First-principles data

Compound & Space group & Case & Functional & Effective mass of electrons [m_0] \\
\hline
2H-LiTaSe$_{2}$ & P6$_{3}$/mmc & - & optB88-vdW & 0.49 \\
ZnSnAsP & I2$_{1}$2$_{1}$2$_{1}$ & - & HSE06 & 0.07 \\
CBr3F3Ge & C2/m & at 4 GPa & r²SCAN+rVV10 & 1.32 \\
Ba$_{2}$Sr$_{4}$N$_{3}$H$_{3}$ & C2/m & +0.5% biaxial strain in the (010) plane & HSE06 & 0.59 \\